r2SCAN gives Ba2MgPtO6 (Fm-3m) a calculated width of the forbidden gap in the insulating spin sub-band of 2.49 eV.
r²SCAN+rVV10 gives monoclinic Cs8Ir3O8 (C2/m) a calculated width of the forbidden gap in the insulating spin sub-band of 1.17 eV.
r²SCAN+rVV10 predicts that monoclinic Tl2U2ZrSe6 (C2/m) has a calculated width of the forbidden gap in the insulating spin sub-band of 1.74 eV.
r²SCAN+rVV10 gives monoclinic TlReCl6 (C2/c) a calculated width of the forbidden gap in the insulating spin sub-band of 1.62 eV.
r²SCAN+rVV10 gives tetragonal BaPa2Se5 (I4/mcm) a calculated width of the forbidden gap in the insulating spin sub-band of 1.27 eV.
r²SCAN+rVV10 gives monoclinic Tl2CrNpSe4 (P2/m) a calculated width of the forbidden gap in the insulating spin sub-band of 1.18 eV.
r²SCAN+rVV10 predicts that BaAgAmSe3 (Cmcm) has a calculated width of the forbidden gap in the insulating spin sub-band of 2.27 eV.
r²SCAN+U gives trigonal Cr2TaO6 (P-31m) a calculated width of the forbidden gap in the insulating spin sub-band of 3.52 eV.
r²SCAN+U gives trigonal Ac3Ni2AlO9 (P-3m1) a calculated width of the forbidden gap in the insulating spin sub-band of 2.71 eV.
r2SCAN gives cubic Ra2ScIrO6 (Fm-3m) a calculated width of the forbidden gap in the insulating spin sub-band of 2.87 eV.
r2SCAN gives tetragonal BaMnAgAs2 (I-4m2) a calculated width of the forbidden gap in the insulating spin sub-band of 0.73 eV.
r²SCAN+U+rVV10 predicts that monoclinic K2AgMnCl6 (C2/m) has a calculated width of the forbidden gap in the insulating spin sub-band of 3.94 eV.
r²SCAN+U+rVV10 gives monoclinic Rb2NaCu2Cl6 (C2/m) a calculated width of the forbidden gap in the insulating spin sub-band of 4.39 eV.
r²SCAN+U gives monoclinic CsCr(PO4)2 (C2/m) a calculated width of the forbidden gap in the insulating spin sub-band of 2.69 eV.
r²SCAN+rVV10 predicts that orthorhombic LiBaUTe3 (Cmcm) has a calculated width of the forbidden gap in the insulating spin sub-band of 1.75 eV.
r²SCAN+U gives monoclinic NiRhCm2O6 (P2_1/c) a calculated width of the forbidden gap in the insulating spin sub-band of 2.27 eV.